DFT results

r2SCAN+rVV10 gives the reaction O-H* + SiMe2(nBu)(NMe2) → O-SiMe2(nBu)* + HNMe2 (SiMe2(nBu)(NMe2) = butyl(dimethylamino)dimethylsilane) on methylated amorphous SiO2 with 2.8 Si-CH3/nm² and 1.4 OH/nm² (model of SiOCH) (1.45 nm² supercell) (remark: one patch of a glass that a learned potential made; the slab may have a lower form) a dTS(H–N) of the bond formed in the reaction of 1.04 Å, a dTS(Si–O) of the bond formed in the reaction of 2.36 Å, an O–H separation at the saddle point for the bond that breaks of 1.76 Å, a Si–N separation at the saddle point for the bond that breaks of 1.90 Å, a lower bound on the imaginary frequency of the transition state of 93 cm⁻¹ and a zero-point vibrational energy (ZPVE) correction to the transition-state energy vs separated reactants of 0.14 eV.